Task: estimate the r2SCAN+rVV10 result for an isolated Pd adatom on Cu(100).
Answer: nearest Cu neighbor distance in the transition-state geometry of the most favorable hop 2.36 Å, height above the topmost atom of the clean surface at the saddle point of the lowest-barrier hop 1.83 Å, q_Bader at the saddle point of the easiest hop -0.22 e and abs(μ_spin) on the adatom (Hirshfeld, easiest-hop saddle) 0.00 μ_B

Q: What does r²SCAN give for Zr at the Σ9 (221)[1-10] symmetric tilt grain boundary in fcc Rh (one solute atom per 0.87 nm²) (remark: only its sign was checked against measurements; the host has moments that may be an artifact)?
A: The Rice-Wang strengthening energy per solute atom (positive = strengthening, negative = embrittling), solute in its most stable site on either fracture surface is -0.07 eV and the ΔW_sep (solute at its lowest-energy fracture-surface site) is -0.01 J/m².

Q: What does HSE give for the point defect Ag(Zn) in MgZn3Se4 [P-43m] (an ordered alloy)?
A: The Ag–Se nearest-neighbour bond length for charge +1 is 2.55 Å, the magnitude of the Ag displacement from its lattice site for defect charge +1 is 0.06 Å, the Ag–Se nearest-neighbour bond length for charge 0 is 2.58 Å, the magnitude of the Ag displacement from its lattice site for defect charge 0 is 0.01 Å, the Ag–Se nearest-neighbour bond length for charge -1 is 2.60 Å and the magnitude of the Ag displacement from its lattice site for defect charge -1 is 0.00 Å.

Task: estimate the PBEsol on HSE06 geometries result for a nearest-neighbor Ga(Al)–Ga(Al) pair in α-aluminum oxide (charge +1, spin 1/2, about C1 symmetry, nucleus: Ga with 6 O at 1.87 to 2.15 Å, part of the defect, 2.15 Å from the atom with the most spin).
Answer: nuclear quadrupole coupling constant (NQCC) of gallium-69 16.2 MHz and Voronoi atomic spin population ρ -0.002 electrons

Q: What does r2SCAN+rVV10 give for vacancy-compensated Er-doped Pca2₁ HfO2, Er on 6.25% of cation sites and vacancies on 1.56% of O sites ((001) film at -2% biaxial strain, one quasi-random Hf30Er2O63 cell, uniform polarization reversal through the tetragonal structure) (remark: 4f levels left out)?
A: The volume per cation site (TS) is 32.52 Å³ and the theoretical energy gap (at the transition state) is 4.31 eV.

Q: What does r²SCAN give for an In atom (bonded to 4 O; to 6 O without the defect; 2.23 Å from the defect) at an O vacancy holding one H (charge -1; as H on metal; the missing O was bonded to 4 In; nearest metals In at 1.5 Å, In at 2.1 Å, In at 2.2 Å, In at 2.5 Å and Zn at 3.7 Å) in amorphous In-Ga-Zn-O (In:Ga:Zn = 5:1:6) (remark: such values missed their lab check, which had only other elements; a learned potential made the glass; it may ionize in a larger cell; metals trap two of the electrons, and in HSE06 such forms are almost never as stable as charge +1)?
A: The ¹¹⁵In quadrupolar coupling constant C_Q is -254 MHz and the asymmetry η_Q of the quadrupole coupling tensor is 0.89.

Q: What does r2SCAN molecular dynamics give for the recoil ejection of O from the surface of monoclinic HfO2(001), bare and reconstructed (kick along the outward normal to the O atom, which has 3 O-Hf bonds to the surface and lies 1.59 Å below the highest atom, 1.06 nm² cell at 0 K, one trajectory after a recoil of 12.32 eV)?
A: The net upward shift of the oxygen atom 4.47 fs into the trajectory is 0.54 Å, the net upward shift of the oxygen atom 9.2 fs into the trajectory is 1.08 Å, the net upward shift of the oxygen atom 13.49 fs into the trajectory is 1.52 Å, the net upward shift of the oxygen atom 19.48 fs into the trajectory is 2.05 Å, the net upward shift of the oxygen atom 26.45 fs into the trajectory is 2.58 Å and the net upward shift of the oxygen atom 33.08 fs into the trajectory is 3.01 Å.

Task: estimate the PW6B95-D3(BJ)//ωB97X-D3(BJ) result for the entrance-channel complex of the gas-phase MoCl4F + HF → MoCl3F2 + HCl protolysis (doublet) (remark: not checked against measurements).
Answer: relative enthalpy ΔH at 298 K (isolated reactants taken as zero) -18.7 kJ/mol

Q: What does optB88-vdW//rev-vdW-DF2 give for the reaction Ru(Me-amd)2(CO)2* → Ru(CH3NC(CH3)NCH2)(Me-amd)(CO)2* + H* on Ru(0001) precovered with 1.9 Me-amd per nm² (1.59 nm² cell, Me-amd: N,N'-dimethylacetamidinate) (remark: the same calculation in rev-vdW-DF2 missed its lab check on clean surfaces' barriers)?
A: The E_TS − E_IS, with the adsorbed reactant as initial state is 0.51 eV and the transition-state level on the energy profile, with the gas-phase reactant as zero is -3.09 eV.

Task: estimate the HSE06 on r2SCAN geometries result for an O atom (neighbours Zn at 1.97 Å (which has 3 O), In at 2.15 Å (6 O), In at 2.15 Å (6 O), In at 2.31 Å (6 O); 2.7 Å from the defect) at interstitial H (charge -1; as H on metal; nearest metals Zn at 1.7 Å, In at 2.1 Å, In at 2.2 Å, In at 3.0 Å and In at 3.0 Å) in amorphous indium zinc oxide with an atomic In:Zn ratio of 2:1 (remark: such values missed their lab check; a learned potential made the glass; usually not the lowest form at this charge).
Answer: ¹⁷O quadrupole coupling C_Q (eQV_zz/h) 3.00 MHz and asymmetry η_Q of the quadrupole coupling tensor 0.35

Task: estimate the HSE result for a vacancy of Si next to interstitial F in 4H-SiC [P63mc] (on the hexagonal site of Si, net spin 0 μB at charge +1 and 1 μB at charge 0) (remark: the same atoms are lower as another defect; the spin is unsure; such values missed their lab check).
Answer: reorganization energy in charge state +1, from the optimized geometry of charge state 0 0.30 eV, S_HR in charge state +1, from the geometry of charge state 0 6.0, effective phonon energy at charge +1, +1/0 configuration coordinate 40 meV, reorganization energy in charge state 0, from the optimized geometry of charge state +1 0.38 eV, S_HR in charge state 0, from the geometry of charge state +1 7.7 and effective phonon energy at charge 0, +1/0 configuration coordinate 42 meV

Task: estimate the r2SCAN+rVV10 result for the etch step *GeF + HF(g) → *GeF-F + H (on 1 O) (HF splitting its H-F bond) on fluorinated rutile GeO2(110), with 5.6 terminal F and 5.6 bridging F per nm² (1.07 nm² cell) (remark: not checked against measurements; other bonds change too; sensitive to the slab's thickness).
Answer: E_rxn (product minus isolated reactants) 1.19 eV

Task: estimate the LAK on r2SCAN geometries result for an O atom (bonded to 1 Ga and 2 Zn; 3.30 Å from the defect) at an O vacancy (charge +2; the missing O was bonded to 4 Zn; nearest metals Zn at 2.2 Å, Zn at 2.6 Å, Zn at 2.8 Å, Ga at 3.1 Å and Zn at 3.3 Å) in amorphous gallium zinc oxide with an atomic Ga:Zn ratio of 1:2 (remark: such values missed their lab check; a learned potential made the glass; includes a lasting rearrangement of the glass).
Answer: ¹⁷O quadrupole coupling C_Q (eQV_zz/h) 4.02 MHz

Task: estimate the RPBE result for a single Fe adatom at a close-packed step of Mo(110).
Answer: step attachment energy at the ascending step edge, relative to the terrace (negative if bound to the step) -0.466 eV

Q: What does r²SCAN give for an O atom (bonded to 3 Ga; 3.19 Å from the defect) at interstitial H (charge -1; as a hydroxyl; nearest metals Ga at 2.4 Å, Ga at 2.4 Å, Ga at 2.9 Å, Ga at 3.3 Å and Ga at 3.4 Å) in amorphous Ga2O3 (remark: not checked against measurements; a learned potential made the glass; metals trap two of the electrons; includes a lasting rearrangement of the glass; without the cell's charged background, about 0.2 eV higher per unit of positive charge; with the core hole its sign may differ)?
A: The O 1s binding energy shift in the initial-state approximation, relative to the O mean in the pristine film is 0.36 eV and the initial-state O 1s core-level binding energy shift relative to the same atom in the defect-free structure is 0.28 eV.

Task: estimate the RPBE//r2SCAN+rVV10 result for the etch step *TaF3 + *F → TaF4(g) (the Ta is an adatom, and takes F from the terrace) on Ta(110) bearing 3.3 terrace F per nm² (1.23 nm² cell) (remark: not checked against measurements; the initial surface has a lower form).
Answer: reaction energy to the adsorbed products, before desorption -0.41 eV and ΔE_r to the lowest-energy adsorbed product found -0.45 eV

Task: estimate the HISS result for substitutional S at the C site near the interface between SiO2 and the polar faces of 4H-SiC (1.2 Å into the 4H-SiC from interface 1, the Si face, (0001), of 4H-SiC against SiO2, at a site bonded to 4 Si) (remark: one site in one model; the same calculation in HSE06 missed its lab check).
Answer: ε(+2/0) − E_VBM, 4H-SiC 2.98 eV

Task: estimate the r2SCAN+rVV10//rev-vdW-DF2 result for the reaction Hf(MeCp)(NH)* → Hf(NH)* + (MeCp)* on Hf/N-terminated HfN(100) (remark: this method puts whole depositions too far uphill).
Answer: ΔE_r (each adsorbed species calculated separately) 1.17 eV

Task: estimate the r²SCAN result for the point defect Pt(Al) in ScAl7N8 [Cm] (an ordered alloy, on the 2a site with 4 N neighbours at a mean 1.91 Å) (remark: this charge state isn't settled).
Answer: net atomic charge of Pt from Bader analysis, defect charge state +1 0.86 e and net atomic charge of Pt from Bader analysis, defect charge state -1 0.27 e

Task: estimate the HSE result for the point defect Ca(Zr) in zirconium dioxide (ZrO2) [P4_2/nmc].
Answer: magnitude of the Ca displacement from its lattice site for defect charge 0 0.09 Å

Q: What does r2SCAN with a full core hole give for an O atom (neighbours Zn at 1.98 Å (which has 4 O), In at 2.18 Å (5 O), In at 2.23 Å (6 O), Zn at 2.24 Å (3 O); 3.2 Å from the defect) at an O vacancy (charge 0; the missing O was bonded to 3 Zn; nearest metals Zn at 1.5 Å, Zn at 1.7 Å, Zn at 1.7 Å, Zn at 2.9 Å and Zn at 3.2 Å) in amorphous indium zinc oxide with an atomic In:Zn ratio of 1:2 (remark: such values missed their lab check; a learned potential made the glass)?
A: The shift in the O K-edge absorption threshold with respect to the same atom without the defect is -0.33 eV and the defect-induced shift of the same atom's O K-edge absorption centroid is -0.08 eV.

Q: What does rev-vdW-DF2 give for the reaction Hf(N(CH3)2)3Cp(g) + SiH3N(CH3)2(g) → HfSi(s) + CH3NCH2(g) + 4 C2H4(g) + 3 HCN(g) + 4 H2(g) (remark: this method missed its lab check, putting depositions too far uphill)?
A: The electronic contribution to the reaction energy is 9.62 eV, the Gibbs reaction energy at 200 °C, all gases at 1 bar each is 1.60 eV, the Gibbs reaction energy at 300 °C, all gases at 1 bar each is 0.17 eV and the Gibbs reaction energy at 400 °C, all gases at 1 bar each is -1.26 eV.

Q: What does harmonic transition-state theory on optB88-vdW//rev-vdW-DF2 give for the reaction Mo(cyclo[CCHCHCHCHCH])(C6H6)* → Mo(C6H6)* + cyclo[CCHCHCHCHCH]* on Mo/Si-terminated tetragonal MoSi2(110) (remark: the same calculation in rev-vdW-DF2 missed its lab check on barriers)?
A: The log10(k_f/s⁻¹) at 200 °C is 5.2, the log10(k_f/s⁻¹) at 300 °C is 6.6, the log10(k_f/s⁻¹) at 400 °C is 7.5 and the log10 of the reverse rate coefficient in s⁻¹ per surface site at 300 °C, for unit coverages of the reacting species is 7.5.

Task: estimate the r2SCAN on r2SCAN+rVV10 geometries result for an F atom (in F5Mo; bonded to Mo, and to Zn of the surface; F-Mo 2.09 Å, F-surface Zn 1.91 Å) of reacted MoF6 (split into F5MoO (with O from the slab, on Zn) and F (on Zn)) on fluorinated wurtzite ZnO(10-10), with 11.9 F per nm² (coverage 0.75 per nm²) (remark: the surface is metastable, as it has a lower form; other products may be lower).
Answer: net Bader charge of the fluorine atom in the ground state -0.72 e, Bader charge on F in the core-hole state, including the charge of the hole 0.00 e and change in adsorbate Bader electron population from the ground state to the core-hole state (overestimates electron transfer) 0.30